First-principles data

compound	space group	theory	electron band mass [m0]
MgHg3STe3	R3m, no. 160	rMGGAC	0.09